PBEsol predicts that KFe2BiAs [I4mm] (+1.5% biaxial strain in the (100) plane) has a density of states N(E) averaged over approximately EF ± 0.2 eV of 0.493 states/eV per atom, a spin polarization near EF of 16.38 %, a largest atomic spin magnetic moment of 1.937 μ_B and an average in-plane normal stress (+ tensile, − compressive) of -0.406 GPa.
revPBE predicts that VNb2WC4 [Pmm2] has a density of states N(E) averaged over approximately EF ± 0.2 eV of 0.668 states/eV per atom.
optB88-vdW gives ordered Ge0.5SiSn0.5C [Imm2, no. 44] a density of states N(E) averaged over approximately EF ± 0.2 eV of 0.259 states/eV per atom.
PBEsol gives an ultrathin sheet of MnFeP2Te6 a density of states N(E) averaged over approximately EF ± 0.2 eV of 0.336 states/eV per atom and a largest atomic spin magnetic moment of 3.955 μ_B.
PBE predicts that Mn6TaPtN2 [P4/mmm, no. 123] (using the Mn6RuPtN2 cell parameters) (remark: doubtful) has a density of states N(E) averaged over approximately EF ± 0.2 eV of 0.918 states/eV per atom, a spin polarization near EF of 20.87 % and a largest atomic spin magnetic moment of 3.192 μ_B.
PBE predicts that VWS2Se2 [P3m1, no. 156] (using the TaWS2Se2 cell parameters) has a density of states N(E) averaged over approximately EF ± 0.2 eV of 0.218 states/eV per atom, a spin polarization near EF of -61.41 % and a largest atomic spin magnetic moment of 1.073 μ_B.
PBEsol gives Ga3PSb2 [P3m1, no. 156] a density of states N(E) averaged over approximately EF ± 0.2 eV of 0.048 states/eV per atom.
LDA gives Ge3Sn2C3 [P3m1, no. 156] (+3.6% [0001] uniaxial strain, lateral dimensions fixed) a density of states N(E) averaged over approximately EF ± 0.2 eV of 0.325 states/eV per atom.
PW91 gives PbSiBi2 [R3m] a density of states N(E) averaged over approximately EF ± 0.2 eV of 0.417 states/eV per atom.
PBE predicts that Ni3AgCu2Bi2 [Pmm2] (-1.6% uniaxial strain along [010]) has a density of states N(E) averaged over approximately EF ± 0.2 eV of 0.635 states/eV per atom, an elastic strain energy of 0.672 meV atom⁻¹ and a uniaxial stress (tension positive) of -0.654 GPa.
In experiments on ZrRu (CsCl type, Pm-3m) at ambient pressure, the melting point is 2100 °C. PBEsol predicts that B2 ZrRu (20 GPa) has a density of states N(E) averaged over approximately EF ± 0.2 eV of 0.292 states/eV per atom, an average electron speed at the Fermi level of 7.218 10⁵ m/s and a m.p. of 2888 K.
PBEsol gives VN [P6_3/mmc, no. 194] ((0001)-plane biaxial strain: -1%) a density of states N(E) averaged over approximately EF ± 0.2 eV of 0.354 states/eV per atom, an average electron speed at the Fermi level of 2.784 10⁵ m/s, an elastic strain energy of 4.081 meV atom⁻¹ and an average in-plane normal stress (+ tensile, − compressive) of -7.943 GPa.
PBE predicts that an ultrathin sheet of TaS2 has a density of states N(E) averaged over approximately EF ± 0.2 eV of 0.756 states/eV per atom.
r²SCAN+rVV10 gives NbWS2Se2 [P-6m2, no. 187] ((0001)-plane biaxial strain: +1%) a density of states N(E) averaged over approximately EF ± 0.2 eV of 0.486 states/eV per atom.
PBEsol gives CuSn3 [P4/mmm, no. 123] a density of states N(E) averaged over approximately EF ± 0.2 eV of 0.432 states/eV per atom, an average electron speed at the Fermi level of 10.90 10⁵ m/s, a Drude ħω_p (rms average over x, y and z) of 9.216 eV, a basal-plane Drude plasma energy ħω_p of 9.490 eV, a Drude plasma energy ħω_p along the c axis of 8.641 eV and a direction-averaged ρλ of 7.705 10⁻¹⁶ Ω m².
PBEsol gives SnP3 [R-3m, no. 166] a density of states N(E) averaged over approximately EF ± 0.2 eV of 0.233 states/eV per atom.
LDA (VWN) gives In2PSb [P3m1] a density of states N(E) averaged over approximately EF ± 0.2 eV of 0.067 states/eV per atom.
LDA predicts that In3NTe3 [P-62m, no. 189] has a density of states N(E) averaged over approximately EF ± 0.2 eV of 0.567 states/eV per atom.
LDA predicts that an ultrathin sheet of VHfS2Se2 has a density of states N(E) averaged over approximately EF ± 0.2 eV of 0.583 states/eV per atom, a spin polarization near EF of 74.06 % and a largest atomic spin magnetic moment of 1.017 μ_B.
LDA (VWN) predicts that TiW2 [Fmmm] has a density of states N(E) averaged over approximately EF ± 0.2 eV of 0.987 states/eV per atom and an average electron speed at the Fermi level of 4.642 10⁵ m/s.
GFN1-xTB (tight binding) predicts that ordered Ge0.5Si2Sn0.5C2 [Imm2, no. 44] ((001)-plane biaxial strain: +2%) has a density of states N(E) averaged over approximately EF ± 0.2 eV of 0.181 states/eV per atom, an elastic strain energy of 8.320 meV atom⁻¹ and an average in-plane normal stress (+ tensile, − compressive) of 4.935 GPa.
LDA predicts that TaW2 [Fmmm, no. 69] ((001)-plane biaxial strain: +1.5%) has a density of states N(E) averaged over approximately EF ± 0.2 eV of 0.442 states/eV per atom, an average electron speed at the Fermi level of 7.926 10⁵ m/s, an elastic strain energy of 9.246 meV atom⁻¹ and an average in-plane normal stress (+ tensile, − compressive) of 6.098 GPa.
LDA predicts that Hf2TiMoSi4 [Pmmm, no. 47] (16 GPa) has a density of states N(E) averaged over approximately EF ± 0.2 eV of 0.589 states/eV per atom.
LAK predicts that CuMnTe2 [R-3m, no. 166] has a density of states N(E) averaged over approximately EF ± 0.2 eV of 0.270 states/eV per atom, an average electron speed at the Fermi level of 8.137 10⁵ m/s, a spin polarization near EF of 79.38 % and a largest atomic spin magnetic moment of 4.173 μ_B.